Calculated properties

compound	space group	case	functional	remark	smallest-magnitude principal value of the ¹⁷⁷Hf hyperfine tensor [MHz]	¹⁷⁷Hf HFC principal value Aii (second largest in magnitude) [MHz]	largest-magnitude principal value of the ¹⁷⁷Hf hyperfine tensor [MHz]
monoclinic hafnium(IV) oxide	P2_1/c, no. 14	carbon–tantalum complex (C(O)–Ta(Hf)), charge -2, spin 1/2, on the O site with 4 Hf at a mean 2.20 Å, about C1 symmetry, nucleus: Hf with 7 O at 2.05 to 2.26 Å, 3.43 Å from the atom with the most spin	HSE06	hardly checked against measurements for such a metal; the isotropic part lacks core polarization	13.5	13.9	14.5
ordered Hf0.5Zr0.5O2	Pc, no. 7	aluminum–tungsten complex (Al(Zr)–W(Hf)), polar orthorhombic phase, Hf and Zr in alternate (001) planes, charge +2, spin 1/2, about C1 symmetry, nucleus: Hf with 7 O at 2.00 to 2.31 Å, 2.28 Å from the atom with the most spin	HSE06	the isotropic part lacks core polarization	-10.6	-11.1	-11.9
HfSiO4	I41/amd	Al on Si's site next to P on Si's site, charge +1, spin 1/2, about Cs symmetry, nucleus: Hf with 8 O at 2.10 to 2.33 Å, 2.33 Å from the atom with the most spin	HSE06	the isotropic part lacks core polarization	-10.1	-10.4	-11.8